Simulation summary

Calculations on Na2CaFeCl6 in P1, #1 with r2SCAN+U yield a dNN(Fe–Cl) of 2.46 angstrom, a dNN(Ca–Cl) of 2.69 angstrom and a dNN(Na–Cl) of 2.71 angstrom. With r2SCAN, we obtain for CaSc4Se5 in C2/m, #12 a V/N of 21.4 Å³ per atom. With r2SCAN, we obtain for Ca2AgNiN2 in Pmmm a color coordinate L* of 59, a CIE 1976 a* coordinate of 3, a b* value of -2 and a C* of 4. With r2SCAN, we obtain for SrNi4SbAs2 in P4/mmm, #123 a ρλ product along the least favorable axis of 32.3 ×10⁻¹⁶ Ω m². Calculations on Y6PdS4 in Cmcm, #63 with r2SCAN yield a fractional change in magnetic moment per fractional change in volume of 0.47 and a bulk modulus of 85.3 GPa. Calculations on Cs2RbEuF6 in P21/c with r2SCAN yield an average Bader charge of Cs of 0.92 e, an average Bader charge of Rb of 0.90 e, an average Bader charge of Eu of 2.25 e and an average Bader charge of F of -0.83 e. With r2SCAN, we obtain for FrCu(SO4)2 in P-1, #2 an electron effective mass m* of 30.00 m₀. With r2SCAN, we obtain for LiRu2(P2O7)2 in P-1, #2 a ruthenium 4d occupation number per atom of 6.0, an occupied Ru 4d band center relative to the Fermi level of -3.22 eV, a phosphorus 3p occupation number per atom of 1.0, an occupied P 3p band center relative to the Fermi level of -7.37 eV, an oxygen 2p occupation number per atom of 4.8 and an occupied O 2p band center relative to the Fermi level of -5.20 eV. With GW (G0W0 from r2SCAN), we obtain for SrV2F6 in P-31m, #162 a calculated band gap of 4.73 eV. With r2SCAN, we obtain for AcBi2O4Br in P4/mmm, #123 a mean Bader basin volume V_Bader of Bi of 21.1 Å3, a mean Bader basin volume V_Bader of Ac of 20.5 Å3, a mean Bader basin volume V_Bader of O of 14.2 Å3 and a mean Bader basin volume V_Bader of Br of 34.7 Å3. Calculations on Co4Ge5 in P-4c2, #116 with r2SCAN yield a saturation magnetic polarisation Js of 0.001 T and a spin polarization ratio at the Fermi level of -14 %. With r2SCAN, we obtain for Al2Ti5N3 in R-3m, #166 a reflectivity (450 nm) of 54 %, a reflectivity (550 nm) of 51 %, a reflectivity (633 nm) of 55 % and a reflectivity (650 nm) of 55 %. Calculations on Ag2CuSiSe4 in I-4, #82 with r2SCAN yield an elastic modulus c16 of -1.6 GPa. Calculations on Tl3(SeO4)2 in R-3m, #166 with r2SCAN+rVV10 yield an average Bader charge of Tl of 0.99 e, an average Bader charge of Se of 2.92 e and an average Bader charge of O of -1.10 e. Calculations on AgMnF5 in P-1, #2 with HSE06 yield a maximum magnitude of the atomic-sphere moment μ(Mn) of 3.24 Bohr magnetons and a maximum magnitude of the atomic-sphere moment μ(Ag) of 0.38 Bohr magnetons. Calculations on Au8InSb2 in P-1, #2 with r2SCAN yield a ρλ product along the least favorable axis of 24.9 ×10⁻¹⁶ Ω m².